Simulation summary

r²SCAN predicts that Cd2ZnS3 (Imm2) has a static permittivity of 9.
When CaWO4 (I41/a) is measured, the static permittivity is 10 (ceramic, microwave frequency). r²SCAN+U gives tetragonal CaWO$_4$ a static permittivity of 10.